Simulation summary

5-atom copper cluster on the α-cristobalite SiO$_2$(101) surface functionalized with 4.9 NH$_2$ groups per nm², most favorable adsorption geometry found, cluster unreacted with the surface by r²SCAN+rVV10 (remark: this method missed its lab check; may include a change of the surface itself; the surface is metastable, as it has a lower form) => binding energy per atom against isolated adatoms (positive if bound) 1.34 eV, energy to detach one atom as an isolated adatom 1.60 eV, energy per atom relative to the bulk metal 1.73 eV, binding energy per atom against free atoms (positive if bound) 2.40 eV, energy to split into adsorbed clusters of 3 and 2 atoms 1.46 eV
5-atom copper cluster adsorbed on the (2×1)-reconstructed Si(100) surface passivated by one NH$_2$ and one H per dimer, with all NH$_2$ aligned on one side of the row, most favorable adsorption geometry found, cluster unreacted with the surface by DFT (PBEsol) (remark: the same calculation in r2SCAN+rVV10 missed its lab check; an atom lies within the surface; may include a change of the surface itself; includes the cost of raising sunken adatoms to the surface; rests on an intact structure that is metastable against reacting with the surface) => binding energy per atom against isolated adatoms (positive if bound) 0.52 eV, energy to detach one atom as an isolated adatom 0.74 eV
2-atom aluminum cluster adsorbed on θ-TaN(0001) whose next N sites are all filled by NH, most favorable adsorption geometry found, cluster unreacted with the surface by DFT (PBEsol) (remark: the same calculation in r2SCAN+rVV10 missed its lab check; an idealized termination) => binding energy per atom against isolated adatoms (positive if bound) -0.30 eV, energy to detach one atom as an isolated adatom -0.61 eV, energy per atom relative to the bulk metal 0.33 eV, binding energy per atom against free atoms (positive if bound) 3.48 eV
aluminum cluster (n = 4) on a bare InP(110) substrate, most favorable adsorption geometry found, cluster unreacted with the surface by DFT (PBEsol) (remark: the same calculation in r2SCAN+rVV10 missed its lab check; may include a change of the surface itself; rests on an intact structure that is metastable against reacting with the surface; the flat form isn't level) => binding energy per atom against isolated adatoms (positive if bound) 0.43 eV, energy to detach one atom as an isolated adatom 0.81 eV, energy per atom relative to the bulk metal 0.69 eV, binding energy per atom against free atoms (positive if bound) 3.12 eV, energy to split into adsorbed clusters of 2 and 2 atoms 1.19 eV
5-atom Al cluster on clean W$_2$N(001) in the tetragonal β-Mo$_2$N structure type, most favorable adsorption geometry found, cluster unreacted with the surface by DFT (PBEsol) (remark: the same calculation in r2SCAN+rVV10 missed its lab check; the surface is metastable, as it has a lower form) => binding energy per atom against isolated adatoms (positive if bound) 0.06 eV, energy to detach one atom as an isolated adatom 0.13 eV, energy per atom relative to the bulk metal -0.76 eV, binding energy per atom against free atoms (positive if bound) 4.57 eV, energy to split into adsorbed clusters of 3 and 2 atoms 0.48 eV
a 2-atom Ir cluster on Pt(111), lowest form found, unreacted with the surface by r²SCAN+rVV10 (remark: this method missed its lab check; includes a change of the slab's own moment; the program warned about an electronic state) => binding energy per atom against isolated adatoms (positive if bound) 0.49 eV, energy to detach one atom as an isolated adatom 0.98 eV
gold cluster (n = 2) on a bare GaN(10$\bar{1}$0) substrate, most favorable adsorption geometry found, cluster unreacted with the surface by rev-vdW-DF2 (remark: the same calculation in r2SCAN+rVV10 missed its lab check) => binding energy per atom against isolated adatoms (positive if bound) 0.62 eV, energy to detach one atom as an isolated adatom 1.25 eV, energy per atom relative to the bulk metal 0.75 eV, binding energy per atom against free atoms (positive if bound) 2.62 eV
2-atom Al nucleus on a Rh(111) substrate, most favorable adsorption geometry found, cluster unreacted with the surface by RPBE (remark: the same calculation in r2SCAN+rVV10 missed its lab check) => binding energy per atom against isolated adatoms (positive if bound) 0.04 eV, energy to detach one atom as an isolated adatom 0.09 eV, energy per atom relative to the bulk metal -0.84 eV, binding energy per atom against free atoms (positive if bound) 4.00 eV